Calculated properties

| crystal | system | method | remark | areal number density of film Sc to electrode Hf contacts [per nm²] | closest Sc(film)···Hf(electrode) contact [Å] | ⟨d⟩ of Sc(film)–Hf(electrode) contacts [Å] |
|---|---|---|---|---|---|---|
| a shorted capacitor of wurtzite Ga0.67Sc0.33N (0001) between Hf-ended HfN(111) electrodes | 8 cation planes thick, ordered alloy with zigzag chains of the rarer cation, rock-salt HfN strained to fit the film, single domain, at the interface that the polarization points toward | r2SCAN+rVV10 | not checked against measurements; an interface reacted | 10.6 | 3.55 | 3.59 |